Calculated properties

We ran r2SCAN + T-matrix and Boltzmann transport on a H interstitial defect in GaP (q = -1, n_def = 1 × 10²⁰ cm⁻³, no scattering by free carriers) (remark: this method missed its lab check on dopants that give free carriers; the defect's scattering is probably a little low; may not be converged in the phonon mesh) and found that its κ_ph at 300 K for a 20 nm phonon-boundary scattering length is 6.21 W/mK, its κ_ph at 300 K for a 100 nm phonon-boundary scattering length is 12.6 W/mK and its κ_ph at 300 K for a 1000 nm phonon-boundary scattering length is 22.1 W/mK.
When an O atom (bonded to 1 In and 3 Zn; 3.61 Å from the defect) (the lower in coupling of 2 such) at an O vacancy holding two H (charge +2; as one H on metal and a hydroxyl; the missing O was bonded to 1 In and 3 Zn; nearest metals Zn at 2.0 Å, Zn at 2.3 Å, Zn at 2.4 Å, In at 2.4 Å and Zn at 3.2 Å) in amorphous ternary oxide containing indium and zinc in a mole ratio of 1 to 3 is calculated with HSE06 on r2SCAN geometries (remark: such values missed their lab check; a learned potential made the glass), the ¹⁷O C_Q is -2.58 MHz.
We ran TASK on r2SCAN geometries on c-Ge (Fd-3m) containing 1.4×10²¹ As atoms per cm³ on lattice sites (3.12 at.%) (non-SOC calculation, ordered array of neutral impurities, host at its undoped r2SCAN lattice constants, conduction band edge defined at L) (remark: the same calculation in HSE06 missed its lab check; the band edge that is followed isn't the host's outermost in this method) and found that its theoretical energy gap change of the dopant-free host with an equal number of excess electrons in a homogeneous neutralizing background is -0.023 eV.
When a short-circuited metal-insulator-metal stack of Mo(110), monoclinic P21/c Hf0.5Zr0.5O2(001) and Mo(110) (8 cation planes thick, ordered alloy, clamped to the polar phase's lattice, twofold axis a along the polar phase's long axis, bcc Mo strained to fit the film, abrupt single-domain model) is calculated with TASK on r2SCAN+rVV10 geometries (remark: the same calculation in HSE06 missed its lab check), the mean electron SBH of the two contacts is 1.41 eV and the (Φ_p,top + Φ_p,bottom)/2 is 3.73 eV.
When an O atom (bonded to 2 In and 1 Zn; 3.83 Å from the defect) at an O vacancy (charge 0; the missing O was bonded to 1 In, 1 Ga and 1 Zn; nearest metals Ga at 1.5 Å, In at 1.9 Å, Zn at 3.0 Å, Zn at 3.4 Å and Zn at 3.7 Å) in low-density non-crystalline InGaZnO4 (mass density 5.24 g/cm³) is calculated with HSE06 on r2SCAN geometries (remark: such values missed their lab check; a learned potential made the glass), the ¹⁷O C_Q is 5.15 MHz.
When the gas-phase reaction BCl2(NEt2) → BHCl2 + EtN=CHMe is calculated with transition-state theory on r2SCAN-D4//PBE0-D3(BJ) (remark: not checked against measurements), the lg(k∞/s⁻¹) at T = 200 °C is -12.8, the lg(k∞/s⁻¹) at T = 300 °C is -8.2 and the lg(k∞/s⁻¹) at T = 400 °C is -4.9.
When the reaction O-[C5H13O2Si]* + Ru(EtCp)(dmpd) → O-Ru(EtCp)* + [C5H13O2Si]dmpd (Ru(EtCp)(dmpd) = (2,4-dimethylpentadienyl)(ethylcyclopentadienyl)ruthenium) at a full inhibitor layer of trimethoxy(propyl)silane (bound by Si(nPr)(OMe)3 + H* → SiC5H13O2* + CH4O; 2.8 per nm²), less one molecule per cell, on amorphous SiO2 with 4.1 OH/nm² (supercell area of 1.45 nm²) is calculated with HSE06-D3(BJ)//r2SCAN+rVV10 (remark: not checked against measurements; one patch of a glass that a learned potential made; the slab has a lower form), the ΔE, separated reactants → adsorbed products is 2.17 eV.
When the vacancy–Ti complex (V_C–Ti_Si) in 4H-SiC (P63mc, no. 186) (4H polytype, charge +1, spin 1/2, on the hexagonal site of C and the quasi-cubic site of Si, about Cs symmetry, nucleus: Ti with 3 C at 2.00 to 2.13 Å, part of the defect and with the most spin) is calculated with HSE, the net spin within the atom's Voronoi cell is 0.447 electrons, the PAW-sphere s spin population of the atom is 0.006 electrons, the p contribution to the site's PAW-sphere spin magnetisation is 0.012 electrons and the integrated d spin density inside the atomic PAW sphere is 0.350 electrons.
We ran r²SCAN on As on Si's site next to Se on Si's site in diamond cubic Si (Fd-3m) (net spin 0 μB at charge +1 and 1 μB at charge 0) (remark: depends on the cell's size; such energies were too low in their lab check) and found that its vertical PL energy, conduction band electron captured by the defect at q = +1 is 0.09 eV, its vertical photoionisation energy for electron release from charge state 0 is 0.15 eV, its vertical PL energy, valence band hole captured by the defect at q = 0 is 0.62 eV and its E_abs for hole photoemission to the valence band from q = +1 (vertical) is 0.68 eV.
When gaseous ReOCl⁻ (doublet, anion of: chlorooxorhenium) is calculated with ωB97M-V//ωB97X-D3(BJ), the quartet-state electronic energy with respect to the doublet state is 0.25 eV.
We ran r2SCAN on PBEsol geometries on H interstitial at the 1/2⟨110⟩ edge dislocation in Rh (Fm-3m, no. 225) (dislocation with b = 1/2⟨110⟩ lying along ⟨112⟩ in the (111) slip plane, defect–image distance 9.3 Å along the line) (remark: this method missed its lab check in other metals) and found that its defect–dislocation interaction energy, with attraction counted as positive is 0.25 eV.
We ran HISS + one-dimensional multiphonon theory with HSE06 coupling on a H interstitial defect in sinoite (Si2N2O) (net magnetization 0 μB (q = +1), 1 μB (q = 0)) (remark: a lower electronic state was found; one charge is never the lowest (negative U); the carrier changes its orbital on the way; one vibration describes it poorly; such values missed their lab check badly, and real capture can be far faster) and found that its direct multiphonon hole capture cross-section at 300 K, charge state 0 is 8.1e-16 cm².
We ran r²SCAN on D024 TiPd3 (P63/mmc) (r2SCAN structure) and found that its mean Fermi velocity v_F is 4.22 ×10⁵ m/s.
We ran ωB97M-V//r2SCAN+rVV10 on the reaction H* + H* → H2(g) (recombinative desorption) at the two atoms of one dimer (Si-H and Ge-H) on Si(001)-(2×1):H (surface supercell of 2.36 nm²) (remark: not checked against measurements; other bonds change too; the surface rearranged as it relaxed) and found that its energy of reaction to the separated products is 2.00 eV, its surface reaction energy excluding product desorption is 1.90 eV and its energy required to desorb the gaseous product is 0.10 eV.
We ran rev-vdW-DF2 on the elementary step Si2Cl6_ad → 2 SiCl3_ad on Si-terminated NiSi2(111) (remark: not checked against measurements) and found that its ΔE_r (each adsorbed species calculated separately) is -1.41 eV.
When a W-for-Ge substitution in ordered Ge0.25Si0.75 (P-4m2, no. 115) (ordered alloy) is calculated with HSE (remark: a charge may not be stable; this method missed its lab check), the q_max (stable charge states) is 0.00 e and the lowest thermodynamically stable charge state is -1 e.